Computed values

Within r²SCAN+rVV10, MnNi2O6 (#162) (remark: doubtful) is found to have a directionally averaged hole effective mass (harmonic mean) of 3.196 m_0.
Na2SrBr4 (#12) was studied in DFT-r2SCAN (remark: doubtful), where its directionally averaged hole effective mass (harmonic mean) equals 2.634 m_0.
Within DFT-r2SCAN, Cs2NaIrCl6 (Fm-3m) is found to have a directionally averaged hole effective mass (harmonic mean) of 2.847 m_0 and a frequency of the highest optical mode at Γ in the computed cell of 326.9 cm^-1.
Li2ThGeS4 (#10) was studied in TASK, where its directionally averaged hole effective mass (harmonic mean) equals 0.419 m_0.
Al4P2AsSb (#156) was studied in DFT-PBEsol, where its directionally averaged hole effective mass (harmonic mean) equals 0.279 m_0, its Voigt–Reuss–Hill shear modulus equals 37.07 GPa, its Young's modulus E in the Hill approximation equals 94.93 GPa, its elastic stiffness c11 equals 126.8 GPa and its elastic stiffness c12 equals 48.98 GPa.
Li2Pb2Se3 (#12) was studied in DFT-r2SCAN, where its directionally averaged hole effective mass (harmonic mean) equals 0.591 m_0 and its frequency of the highest optical mode at Γ in the computed cell equals 368.6 cm^-1.
Within DFT (LDA), CsAuSe (#63) is found to have a directionally averaged hole effective mass (harmonic mean) of 0.703 m_0.
Within DFT (LDA), Mg3Nb2O8 (C2/m) (remark: doubtful) is found to have a directionally averaged hole effective mass (harmonic mean) of 3.633 m_0.
Within DFT-r2SCAN, PbZn3Se2STe (#8) (remark: doubtful) is found to have a directionally averaged hole effective mass (harmonic mean) of 0.735 m_0.
Within r²SCAN+D4, K3SeO4H (#215) is found to have a directionally averaged hole effective mass (harmonic mean) of 1.859 m_0.
Ba2HfSe4 (I4/mmm) was studied in GLLB-SC, where its directionally averaged hole effective mass (harmonic mean) equals 0.729 m_0.
Within BEEF-vdW, SrBe2P2 (P-3m1) is found to have a directionally averaged hole effective mass (harmonic mean) of 0.293 m_0.